Simulation summary

NbTa2SiC4 (space group P3m1) by PET-MAD-S 1.6 (machine-learned potential) → volume per atom 13.2 Å3/atom
Sc₂Ru₃Co (space group R3̄m), +2% uniaxial strain along [0001] by DFT (r2SCAN) → electronic DOS in a window of about ±0.2 eV centered on the Fermi energy 0.694 states/eV per atom, spin polarization around the Fermi energy -25.48 %, maximum local spin moment 1.474 μB, orbital contribution to the magnetic moment of the most magnetic element 0.086 μB, energy relative to the unstrained structure 4.415 meV per atom, σ (uniaxial, tension positive) 4.565 GPa
InZnI₃ (space group C2/m) by GW (G0W0 from r2SCAN) → theoretical minimum direct energy gap 4.129 eV, median of the optical transition energies 6.739 eV
TaRhCoPt (space group Pmmm), +0.5% uniaxial strain along [001] by DFT-LDA → electronic DOS in a window of about ±0.2 eV centered on the Fermi energy 0.739 states/eV per atom, Fermi velocity averaged over the Fermi surface 2.896 10⁵ m/s, spin polarization around the Fermi energy -1.27 %, maximum local spin moment 0.208 μB, energy relative to the unstrained structure 0.293 meV per atom, σ (uniaxial, tension positive) 1.569 GPa